Calculated properties

Q: What does optB88-vdW give for Zn substituting for Si in BaCuAlSi2 [I-4m2] (1 in 10)?
A: The electronic DOS in a window of about ±0.4 eV centered on the Fermi energy is 0.236 states/eV per atom.